- PtNiSi4 (R-3m, #166), at 2.5 GPa: DFT (PBE) density of states within about 0.2 eV of the Fermi level 0.319 states/eV per atom
- NbWSe4 (P-6m2, #187): r2SCAN+rVV10 density of states within about 0.2 eV of the Fermi level 0.440 states/eV per atom
- palladium: DFT (PBEsol) density of states within about 0.2 eV of the Fermi level 2.126 states/eV per atom, mean Fermi velocity 2.943 10⁵ m/s, shear modulus (Hill average) 53.22 GPa, Young's modulus (Hill average) 146.9 GPa, elastic constant C11 245.5 GPa, elastic constant C12 183.7 GPa; vs experimental value: shear modulus = 43 GPa (polycrystal, 298 K, coarse-grained, ultrasonic), Young's modulus = 121 GPa (isotropic mean value), C11 = 227.1 GPa (cubic, single crystal), C12 = 176 GPa (cubic, single crystal)
- L12 TiZn3 (Pm-3m): DFT-LDA density of states within about 0.2 eV of the Fermi level 0.756 states/eV per atom, mean Fermi velocity 3.601 10⁵ m/s
- Sr2TiRuO6 (I4/m, #87), on the lattice of Sr2HfRuO6: vdW-DF density of states within about 0.2 eV of the Fermi level 0.288 states/eV per atom, spin polarisation near the Fermi level -93.88 %, largest spin moment on one atom 1.324 μB
- YGaGe (P-62m): DFT (PBEsol) (remark: doubtful) density of states within about 0.2 eV of the Fermi level 0.353 states/eV per atom
- Hf2AgCd (P4mm, #99), -1.5% biaxial strain in the (001) plane: DFT (PBEsol) density of states within about 0.2 eV of the Fermi level 0.443 states/eV per atom, mean Fermi velocity 4.941 10⁵ m/s, energy relative to the unstrained cell 3.403 meV/atom, mean in-plane stress, positive in tension -1.405 GPa
- PdCo2 (Immm, #71): DFT (PBEsol) density of states within about 0.2 eV of the Fermi level 1.105 states/eV per atom, mean Fermi velocity 2.881 10⁵ m/s, spin polarisation near the Fermi level -76.08 %, largest spin moment on one atom 1.744 μB
- NbWS3Se (P3m1, #156), +2.4% biaxial strain in the (0001) plane: PBE+D3(BJ) (remark: doubtful: the average over energy may be far from the value at the Fermi level itself, and can even change the other way) density of states within about 0.2 eV of the Fermi level 0.470 states/eV per atom
- vanadium dioxide (P-3m1, #164): PBE+D3(BJ) density of states within about 0.2 eV of the Fermi level 0.556 states/eV per atom, mean Fermi velocity 1.367 10⁵ m/s, spin polarisation near the Fermi level 99.93 %, largest spin moment on one atom 0.957 μB
- Hf3Ru3BiAsP (P-6), at 10 GPa: DFT (PBEsol) density of states within about 0.2 eV of the Fermi level 0.438 states/eV per atom
- FeNiBAs (Pm, #6), at 6 GPa: revPBE density of states within about 0.2 eV of the Fermi level 0.532 states/eV per atom, spin polarisation near the Fermi level -25.38 %, largest spin moment on one atom 0.929 μB
- VReS2Te2 (P-6m2), +1.5% biaxial strain in the (0001) plane: r2SCAN+rVV10 density of states within about 0.2 eV of the Fermi level 0.597 states/eV per atom
- NbW3Si4 (Pmm2, #25), on the lattice of ZrW3Si4: BLYP density of states within about 0.2 eV of the Fermi level 0.516 states/eV per atom
- Y2MnCoO6 (P-6m2, #187): DFT (PBE) (remark: not the ground state) density of states within about 0.2 eV of the Fermi level 0.424 states/eV per atom, spin polarisation near the Fermi level -70.48 %, largest spin moment on one atom 3.515 μB
- LiNiH2 (P4/mmm, #123), at 10 GPa: DFT (PBEsol) density of states within about 0.2 eV of the Fermi level 0.167 states/eV per atom, mean Fermi velocity 7.405 10⁵ m/s
- Pt3Ni3Sn2 (P-4m2, #115), on the lattice of Pt3Ni3Pb2: DFT (r2SCAN) (remark: doubtful) density of states within about 0.2 eV of the Fermi level 0.409 states/eV per atom
- SnHgSeTe (Pm, #6), +0.8% biaxial strain in the (100) plane: rVV10 (remark: doubtful: the k-mesh, or the interpolation on it, may be too coarse) density of states within about 0.2 eV of the Fermi level 0.435 states/eV per atom
- Pt2CuIn (P4/mmm): DFT (PBE) density of states within about 0.2 eV of the Fermi level 0.267 states/eV per atom, mean Fermi velocity 6.278 10⁵ m/s
- TiTa2NbN4 (P2/m, #10), on the lattice of ZrTa2NbN4: DFT (PBEsol) density of states within about 0.2 eV of the Fermi level 0.464 states/eV per atom
- MnRhGe (P-62m, #189), -3% uniaxial strain along [1-100], other dimensions held: DFT (PBEsol) density of states within about 0.2 eV of the Fermi level 0.565 states/eV per atom, spin polarisation near the Fermi level -37.05 %, largest spin moment on one atom 3.419 μB, uniaxial stress, positive in tension -8.060 GPa
- Fe3CoB4 (Imm2), +1% uniaxial strain along [100], other dimensions held: revPBE density of states within about 0.2 eV of the Fermi level 0.512 states/eV per atom, spin polarisation near the Fermi level -58.34 %, largest spin moment on one atom 1.748 μB
- HfZrTiN3 (P3m1, #156), +1.5% biaxial strain in the (0001) plane: vdW-DF2 (remark: doubtful: the k-mesh, or the interpolation on it, may be too coarse) density of states within about 0.2 eV of the Fermi level 0.358 states/eV per atom
- ordered YIn0.5Ga2.5 (I4/mmm, #139), on the lattice of Y2Al5In: DFT (PBEsol) (remark: doubtful) density of states within about 0.2 eV of the Fermi level 0.379 states/eV per atom